DFT results

At the r2SCAN on r2SCAN+rVV10 geometries level, the reaction Si-O + NH3 → Si-NH2 + H-O of one molecule with one Si-O bond in Y₂Si₂O₇ in non-crystalline form (single typical site, bond length 1.64 Å, target Si coordination: 4 O, leaving O coordination: 2 Si and 1 Y, angles to the bond at O: 101°, 121°) (remark: barely checked against measurements; a learned potential made the glass; other bonds change too; probably about 0.2 eV too low, to judge by coupled cluster on molecules; the search is unsure in glasses with a metal; the highest of 2 saddles) shows a barrier height from the molecule's lowest-energy configuration adjacent to the bond of 0.21 eV. At the rev-vdW-DF2//r2SCAN+rVV10 level, the etch step (*Ge)(*GeH)2Ge• + FNO(g) → (*Ge)(*GeH)2GeF + NO(g) (the dangling bond taking F from FNO) on Ge(110) with a monolayer of H (one on each outermost Ge atom) (A_cell = 1.36 nm²) (remark: not checked against measurements) shows an overall reaction energy (isolated reactants to isolated products) of -1.65 eV, a ΔE_rxn from isolated reactants to adsorbed products (before desorption) of -1.78 eV and a desorption energy E_des of the volatile product of 0.12 eV. At the r2SCAN+rVV10//rev-vdW-DF2 level, CH₃ adsorbed on the F-precovered (16.9 nm⁻²), Si-terminated (112) surface of tetragonal MoSi₂ (slab cell with a surface area of 1.24 nm²) (remark: the same calculation in rev-vdW-DF2 missed its lab check on clean surfaces; the surface itself rearranges; the layer rearranges into a higher form than its reference, and a lower one may exist; the layer has a lower arrangement that the search missed; may include a further rebuilding of the surface) shows a surface binding energy of the adsorbate, Eb (negative if bound) of -1.84 eV and an adsorption energy difference from the bare surface (positive if weaker) of 0.96 eV. At the HSEsol level, Mg on Al's site next to Ti on Al's site in wurtzite AlN (space group P63mc) (in its lowest form at each charge) (remark: not checked against measurements) shows a lowest eigenvalue of the elastic dipole tensor in charge state -1, with the Fermi level at the VBM (positive for lattice expansion) of 1.3 eV, an intermediate principal double-force moment of the defect (elastic dipole, positive = expansive), charge -1, Fermi level at the top of the valence band of 18.7 eV and a highest elastic dipole principal value for the defect with charge -1, Fermi level at the top of the valence band (expansion positive) of 19.6 eV. According to r2SCAN+rVV10, the reaction GeCl3* → GeCl2* + Cl* (decomposition of an adsorbed fragment; the group's Cl moves to a surface Si atom that is two bonds from its site, and its Ge atom bonds to a surface Ge atom that is two bonds from its site) at the two atoms of one dimer (Si-GeCl3 and Si-Cl) on otherwise clean Si0.5Ge0.5(001)-2×1, strained to the lattice of Si (−2.0%) (2.36 nm² cell) (remark: one random arrangement of the alloy; the reference surface relaxed to a lower form; the surface rearranged as it relaxed) has a zero-point energy correction to the activation energy of -0.01 eV. According to ωB97M-V/C-PCM//B3LYP-D4, the oxidation of the Si-C linkage of Si(OH)₂F-CH₂SiH₃ (a SiC or SiCO cluster model) by H₂O₂ and F⁻ anion in aqueous solution (3 more explicit waters, c(etchant) = 1 mol/L, etchant preassembled, oxidation in multiple steps) (remark: this method missed its lab check; probably too high, as this functional overestimates saddles with a long O-O bond) has a Gibbs energy of the second transition state relative to the separated reactants, C–O forms, Si–C breaks, O–O breaks and H transfer, 25 °C of 141.3 kJ/mol. At the ωB97M-V/SMD//B3LYP-D4 level, Si nitride Si-N bond cleavage by HF₂⁻ (SiF₃-N(SiH₃)₂ cluster, aqueous phase) (microsolvated by 6 extra waters, 1 mol/L etchant, associative route) (remark: this method missed its lab check; the change with temperature is unreliable; rough, as its top isn't a saddle; ωB97M-V's Si-N barriers are far below those from measured etch rates) shows an overall free-energy barrier ΔG‡ (80 °C, largest climb from the reactants or any earlier minimum) of 48.2 kJ/mol and a log10 of the reaction rate per bond in 1/s from the Eyring equation at 80 °C with 1 M etchant of 5.7. At the PBEsol level, P grain-boundary diffusion in the (112̄2)[11̄00] symmetric tilt GB of HCP Ru (remark: the same calculation in r2SCAN missed its lab check) shows a segregation energy referenced to the solute's lowest-energy site in bulk Ru (negative values favor segregation) of -0.63 eV. At the r2SCAN level, Ag at the Σ11 (113)[11̄0] symmetric tilt grain boundary in fcc Rh (number of solute atoms per unit GB area = 1.19 nm⁻²) (remark: this method missed its lab check) shows an energy change on moving the solute from its most stable bulk Rh site to the most stable segregation site (negative if bound) of -0.37 eV. At the r2SCAN level, an In atom (bonded to 6 O at 2.15 to 2.28 Å) in amorphous phase of In-Ga-Zn-O with 1:3:6 cation stoichiometry (undefected host, quenched structure no. 5) (remark: such values missed their lab check, which had only other elements; a learned potential made the glass) shows a quadrupole coupling constant C_Q of ¹¹⁵In of 115 MHz and an electric-field-gradient (EFG) asymmetry η of 0.52. According to LAK ΔSCF on r2SCAN geometries, the O atom (of those within 4 Å) whose 1s level changes most at interstitial H (charge -1) in amorphous phase of In-Ga-Zn-O with 4:2:3 cation stoichiometry (remark: not checked against measurements; a learned potential made the glass; some sites include a lasting rearrangement of the glass; most sites probably have a lower form) has a 1σ scatter in ΔEB(O 1s) over 24 sites of 0.45 eV. At the ωB97M-V//r2SCAN+rVV10 level, the reaction O-H* + Ta(NtBu)(NEt2)3 → O-Ta(NtBu)(NEt2)2* + HNEt2 (first ligand exchange) on amorphous HfO₂ with a surface OH concentration of 6.7 per nm² (in-plane supercell area 1.19 nm²) (remark: r2SCAN+rVV10 missed its lab check on barriers; a barrierless path may exist; crowded by its periodic images; one patch of a glass that a learned potential made) shows an activation energy from the adsorbed state of 0.12 eV and a saddle-point energy relative to the separated reactants of -1.67 eV.